Calculated properties

[DFT (r2SCAN)] PdScCa in P4/nmm, #129: intensity reflection coefficient at 450 nm = 40 %, intensity reflection coefficient at 550 nm = 54 %, intensity reflection coefficient at 633 nm = 60 %, intensity reflection coefficient at 650 nm = 61 %
[DFT (r2SCAN)] Heusler InPd2Sc in Fm-3m, #225: intensity reflection coefficient at 450 nm = 34 %, intensity reflection coefficient at 550 nm = 31 %, intensity reflection coefficient at 633 nm = 51 %, intensity reflection coefficient at 650 nm = 58 %
[DFT (r2SCAN)] IrNiHf in P6_3/mmc, #194: intensity reflection coefficient at 450 nm = 45 %, intensity reflection coefficient at 550 nm = 52 %, intensity reflection coefficient at 633 nm = 51 %, intensity reflection coefficient at 650 nm = 53 %
[DFT (r2SCAN)] ZnFeV in P3m1, #156: intensity reflection coefficient at 450 nm = 54 %, intensity reflection coefficient at 550 nm = 59 %, intensity reflection coefficient at 633 nm = 57 %, intensity reflection coefficient at 650 nm = 57 %